non-crystalline HfO2 on top of a single WSe2 monolayer, Se vacancy (charge 0; 1.6 Å into the monolayer WSe2 from the interface; nearest its centre are W at 2.5 Å, W at 2.5 Å and W at 2.6 Å) in a stack by PBEsol on HSE06+D3(BJ) geometries (remark: atoms' shifts narrowly missed their lab check; one small model of the interface) -> initial-state W 4f binding-energy shift caused by the defect (mean over 2 atoms 2.5 Å from the defect's centre) 0.03 eV, initial-state W 4f binding-energy shift caused by the defect (one atom 2.6 Å from the defect's centre) 0.01 eV, initial-state Se 3d binding-energy shift caused by the defect (mean over 2 atoms 3.1 Å from the defect's centre) 0.01 eV, initial-state Se 3d binding-energy shift caused by the defect (mean over 2 atoms 3.2 Å from the defect's centre) 0.00 eV, initial-state Se 3d binding-energy shift caused by the defect (mean over 2 atoms 3.3 Å from the defect's centre) 0.00 eV, initial-state Se 3d binding-energy shift caused by the defect (one atom 3.5 Å from the defect's centre) -0.07 eV